Simulation summary

* the reaction Zn(C2H5)2F* → Zn(C2H5)F* + C2H5* on W(110): harmonic transition-state theory on RPBE//rev-vdW-DF2 (remark: an adsorbate has partly split) log10 of the forward rate constant in s⁻¹ (200 °C) 13.0, log10 of the forward rate constant in s⁻¹ (300 °C) 13.1, log10 of the forward rate constant in s⁻¹ (400 °C) 13.1, log10 of the backward rate constant in s⁻¹ (300 °C, per site at unit coverages) 4.8
* CCCHCCHO* → CCCHCCO* + H* on Cu(111): harmonic transition-state theory on RPBE//rev-vdW-DF2 log10 of the forward rate constant in s⁻¹ (200 °C) 3.9, log10 of the forward rate constant in s⁻¹ (300 °C) 5.6, log10 of the forward rate constant in s⁻¹ (400 °C) 6.8, log10 of the backward rate constant in s⁻¹ (300 °C, per site at unit coverages) 6.9
* *SiCl₂N(CH₃)₂ → *N(CH₃)₂ + *SiCl₂ on the Si-terminated (101̄2) facet of TaSi₂: harmonic transition-state theory on RPBE//rev-vdW-DF2 (remark: the barrier may be far too high, as the path may not begin at the reactant's lowest pose) log10 of the forward rate constant in s⁻¹ (200 °C) 3.4, log10 of the forward rate constant in s⁻¹ (300 °C) 5.1, log10 of the forward rate constant in s⁻¹ (400 °C) 6.3, log10 of the backward rate constant in s⁻¹ (300 °C, per site at unit coverages) 6.8
* reaction MoH2(Cp)* → MoH2* + (Cp)* on Si-terminated tetragonal MoSi2(112): harmonic transition-state theory on optB88-vdW//rev-vdW-DF2 (remark: the same calculation in rev-vdW-DF2 missed its lab check on barriers; a much lower path may exist; the saddle is mainly another motion than the bond's breaking) log10 of the forward rate constant in s⁻¹ (200 °C) -2.7, log10 of the forward rate constant in s⁻¹ (300 °C) 0.2, log10 of the forward rate constant in s⁻¹ (400 °C) 2.3
* the reaction Ru(EtCp)2* → Ru(cyclo[C(CHCH3)CHCHCHCH])(EtCp)* + H* on Ru(0001) precovered with 0.6 (EtCp) per nm², 1.59 nm² cell: harmonic transition-state theory on rev-vdW-DF2 (remark: this method missed its lab check on clean surfaces' barriers; may be too fast, as any rise to the separated fragments isn't counted) log10 of the forward rate constant in s⁻¹ (200 °C) 8.8, log10 of the forward rate constant in s⁻¹ (300 °C) 9.6, log10 of the forward rate constant in s⁻¹ (400 °C) 10.1
* MoO₂* → MoO* + O* on Mo(111): harmonic transition-state theory on RPBE//rev-vdW-DF2 log10 of the forward rate constant in s⁻¹ (200 °C) 3.4, log10 of the forward rate constant in s⁻¹ (300 °C) 5.1, log10 of the forward rate constant in s⁻¹ (400 °C) 6.3, log10 of the backward rate constant in s⁻¹ (300 °C, per site at unit coverages) 8.4
* reaction Ti(C6H6)2* → Ti(cyclo[CCHCHCHCHCH])(C6H6)* + H* on Si-terminated C49-TiSi2(021) (axes a < c < b): harmonic transition-state theory on RPBE//rev-vdW-DF2 (remark: the reactant is unbound in this method, so this means little) log10 of the forward rate constant in s⁻¹ (200 °C) 1.1, log10 of the forward rate constant in s⁻¹ (300 °C) 3.0, log10 of the forward rate constant in s⁻¹ (400 °C) 4.3
* surface reaction Ir(CH₂CHCH₂)₂(ads) + O(ads) → Ir(CH₂CHCH₂)(ads) + CH₂CH(CH₂)O(ads) on Ir(111): harmonic transition-state theory on optB88-vdW//rev-vdW-DF2 (remark: the same calculation in rev-vdW-DF2 missed its lab check on barriers; the barrier may be far too high, as the path may not begin at the reactant's lowest pose; only an estimate, as no saddle converged) log10 of the forward rate constant in s⁻¹ (200 °C, per site at unit coverages) -7.4, log10 of the forward rate constant in s⁻¹ (300 °C, per site at unit coverages) -3.8, log10 of the forward rate constant in s⁻¹ (400 °C, per site at unit coverages) -1.3, log10 of the backward rate constant in s⁻¹ (300 °C, per site at unit coverages) -2.0
* splitting of chemisorbed SiCl₂F into adsorbed SiClF and a chlorine adatom on Si-terminated Mo₃Si(110): harmonic transition-state theory on RPBE//rev-vdW-DF2 log10 of the forward rate constant in s⁻¹ (200 °C) 7.8, log10 of the forward rate constant in s⁻¹ (300 °C) 8.7, log10 of the forward rate constant in s⁻¹ (400 °C) 9.3, log10 of the backward rate constant in s⁻¹ (300 °C, per site at unit coverages) 11.1
* the reaction Sc(Me-amd)* → Sc(CH3NC(CH3)NCH2)* + H* on Sc/Si-terminated ScSi(010) (axes c < a < b), Me-amd: N,N'-dimethylacetamidinate: harmonic transition-state theory on r²SCAN+rVV10//rev-vdW-DF2 (remark: the same calculation in rev-vdW-DF2 missed its lab check on barriers; the program warned about an electronic state; the barrier may be too low, as DFT didn't follow the whole path) log10 of the forward rate constant in s⁻¹ (200 °C) 2.9, log10 of the forward rate constant in s⁻¹ (300 °C) 4.6, log10 of the forward rate constant in s⁻¹ (400 °C) 5.8
* reaction H2* + F* → HF* + H* on Al-terminated γ-TiAl(110): harmonic transition-state theory on rev-vdW-DF2 (remark: this method missed its lab check on barriers; only an estimate, as no saddle converged) log10 of the forward rate constant in s⁻¹ (200 °C, per site at unit coverages) -1.8, log10 of the forward rate constant in s⁻¹ (300 °C, per site at unit coverages) 0.4, log10 of the forward rate constant in s⁻¹ (400 °C, per site at unit coverages) 2.0, log10 of the backward rate constant in s⁻¹ (300 °C, per site at unit coverages) 8.4
* reaction RhCp(CO)2* → Rh(cyclo[CCHCHCHCH])(CO)2* + H* on Rh(111) precovered with 1.9 (Cp) per nm², A = 1.57 nm²: harmonic transition-state theory on RPBE//rev-vdW-DF2 (remark: may be too fast, as any rise to the separated fragments isn't counted) log10 of the forward rate constant in s⁻¹ (200 °C) 2.7, log10 of the forward rate constant in s⁻¹ (300 °C) 4.4, log10 of the forward rate constant in s⁻¹ (400 °C) 5.6, log10 of the reaction probability per collision from the gas (300 °C, if the layer doesn't block it) -6.0
* breakdown of CCHC(CHC)CHC already adsorbed on cobalt (0001) into CCHCCHC* and CHC*: harmonic transition-state theory on optB88-vdW//rev-vdW-DF2 (remark: the same calculation in rev-vdW-DF2 missed its lab check on barriers) log10 of the forward rate constant in s⁻¹ (200 °C) 1.9, log10 of the forward rate constant in s⁻¹ (300 °C) 3.9, log10 of the forward rate constant in s⁻¹ (400 °C) 5.4, log10 of the backward rate constant in s⁻¹ (300 °C, per site at unit coverages) 4.7
* the reaction Ta(NH)Cl3* → TaCl3* + NH* on N-terminated ε-TaN(10-11): harmonic transition-state theory on RPBE//rev-vdW-DF2 (remark: the saddle has no imaginary mode on a rigid slab; the barrier may be too low, as DFT didn't follow the whole path) log10 of the forward rate constant in s⁻¹ (200 °C) 4.2, log10 of the forward rate constant in s⁻¹ (300 °C) 5.7, log10 of the forward rate constant in s⁻¹ (400 °C) 6.7, log10 of the backward rate constant in s⁻¹ (300 °C, per site at unit coverages) 5.9
* ligand-loss step Al(CH₃CH(CH₂)CH₃)3Cl(ad) → Al(CH₃CH(CH₂)CH₃)2Cl(ad) + CH₃CH(CH₂)CH₃(ad) on the Al/Rh-terminated RhAl(110) slab: harmonic transition-state theory on optB88-vdW//rev-vdW-DF2 (remark: the same calculation in rev-vdW-DF2 missed its lab check on barriers) log10 of the forward rate constant in s⁻¹ (200 °C) 9.2, log10 of the forward rate constant in s⁻¹ (300 °C) 9.9, log10 of the forward rate constant in s⁻¹ (400 °C) 10.4
* reaction Ti(Cp)* + H* → Ti* + CpH* on Si-terminated TiSi(210) (axes b < c < a): harmonic transition-state theory on RPBE//rev-vdW-DF2 (remark: a lower minimum lies just before the saddle; only an estimate, as no saddle converged) log10 of the forward rate constant in s⁻¹ (200 °C, per site at unit coverages) -17.2, log10 of the forward rate constant in s⁻¹ (300 °C, per site at unit coverages) -11.8, log10 of the forward rate constant in s⁻¹ (400 °C, per site at unit coverages) -7.9